Computed values

- ScFeSi2 (Cmce): r2SCAN meta-GGA N(EF) 0.40 per eV per atom
- orthorhombic Hf₂ZrCo (No. 63): r2SCAN meta-GGA N(EF) 1.10 per eV per atom
- orthorhombic CoIr₅ (No. 65): r2SCAN meta-GGA N(EF) 0.80 per eV per atom
- orthorhombic TiZnGaAl (No. 47): r2SCAN meta-GGA N(EF) 0.28 per eV per atom